{"formula": "FeTi₂O₆", "sg": "P4₂/mnm", "xc": "r2SCAN+U", "formation energy [eV/atom]": -2.58}
{"formula": "AgPdMoCl₆", "sg": "P312", "xc": "r2SCAN+U+rVV10", "ρ_calc [g/cm^3]": 4.23, "energy relative to competing phases [meV atom⁻¹]": 30}
{"formula": "CsK₂Au₃Bi₂", "sg": "P6₃/mmc", "xc": "r2SCAN+rVV10", "ρ_calc [g/cm^3]": 7.58, "energy relative to competing phases [meV atom⁻¹]": 61, "cohesion energy [eV/atom]": 2.77}
{"formula": "K₅Pb₃As₃", "sg": "Pnma", "xc": "r2SCAN+rVV10", "ρ_calc [g/cm^3]": 4.51, "energy relative to competing phases [meV atom⁻¹]": -2, "cohesion energy [eV/atom]": 2.59}